Within rVV10, B20 NiSi (P2$_{1}$3) is found to have an electronic density of states near the Fermi level (within about 0.4 eV) of 0.360 states/eV per atom.
Selenium at the phosphorus position (SeP) in W$_{3}$P (I$\bar{4}$2m) (25% Se doping) was studied in TM, where its electronic density of states near the Fermi level (within about 0.4 eV) equals 0.633 states/eV per atom.
Within HISS, a neutral Y vacancy (site 2 of 2) in Y3Au7Ga4 (P-1) (28-atom cell) is found to have an electronic density of states near the Fermi level (within about 0.4 eV) of 0.358 states/eV per atom.
Chlorine at the oxygen position (ClO) (site 5 of 7) in Ti$_{3}$LaO$_{7}$ (P2$_{1}$/m) (1 out of 28) was studied in WC, where its electronic density of states near the Fermi level (within about 0.4 eV) equals 0.408 states/eV per atom.
Palladium at the silicon position (PdSi) in Fe$_{2}$Si (P$\bar{3}$m1) (1 out of 12) was studied in DFT-r2SCAN (remark: doubtful), where its electronic density of states near the Fermi level (within about 0.4 eV) equals 0.641 states/eV per atom, its spin polarization near the Fermi level equals -4.57 %, its cell spin magnetic moment equals 33.24 μ_B and its maximum site-projected spin moment equals 2.700 μ_B.
Within PBEsol+SOC, CrTiP$_{8}$ (C2) is found to have an electronic density of states near the Fermi level (within about 0.4 eV) of 0.407 states/eV per atom, a maximum site-projected spin moment of 0.796 μ_B and a magnitude of the largest atomic orbital magnetic moment of 0.003 μ_B.
Within r2SCAN+rVV10, GaNi$_{2}$Sc$_{2}$Si (C2/m) is found to have an electronic density of states near the Fermi level (within about 0.4 eV) of 0.651 states/eV per atom.
Within DFT-PBEsol, a neutral native silver interstitial (Ag$_{i}$) in AgMgCa$_{4}$ (P4/mmm) (24-atom supercell) is found to have an electronic density of states near the Fermi level (within about 0.4 eV) of 0.856 states/eV per atom.
Phosphorus at the sulfur position (PS) (3-fold site) in Bi$_{3}$S$_{4}$ (R$\bar{3}$m) (1 out of 16) was studied in HSE06+D3(BJ), where its electronic density of states near the Fermi level (within about 0.4 eV) equals 0.264 states/eV per atom.
Tantalum at the titanium position (TaTi) in Cu3Au-type Pt$_{3}$Ti (1 out of 8) was studied in DFT-r2SCAN, where its electronic density of states near the Fermi level (within about 0.4 eV) equals 0.822 states/eV per atom.
Within DFT-r2SCAN, tantalum at the gold position (TaAu) in A15 AuTi$_{3}$ (1 out of 8) is found to have an electronic density of states near the Fermi level (within about 0.4 eV) of 1.155 states/eV per atom.
Within HSEsol, α-Ti (P63/mmc) is found to have an electronic density of states near the Fermi level (within about 0.4 eV) of 0.673 states/eV per atom.
Cobalt at the platinum position (CoPt) in PtFe$_{2}$ (Fd$\bar{3}$m) (1 out of 8) was studied in OFR2, where its electronic density of states near the Fermi level (within about 0.4 eV) equals 0.751 states/eV per atom, its spin polarization near the Fermi level equals -11.21 %, its cell spin magnetic moment equals 44.75 μ_B and its maximum site-projected spin moment equals 2.565 μ_B.
Within r2SCAN+SOC, a neutral gold antisite on the lanthanum site (AuLa) in Sn$_{4}$Au$_{3}$AgLa$_{2}$ (P$\bar{4}$m2) (30-atom supercell) is found to have an electronic density of states near the Fermi level (within about 0.4 eV) of 0.357 states/eV per atom.
The neutral tungsten vacancy (VW) (next to 6 Mo and 2 W) in Mo$_{5}$W$_{5}$Nb$_{2}$ (C2/m) (36-atom supercell) was studied in vdW-DF-C09, where its electronic density of states near the Fermi level (within about 0.4 eV) equals 0.590 states/eV per atom.
Within DFT-HSE06, vanadium at the niobium position in ZnNbTi$_{2}$ (P4/mmm) (1 out of 8) is found to have an electronic density of states near the Fermi level (within about 0.4 eV) of 0.712 states/eV per atom.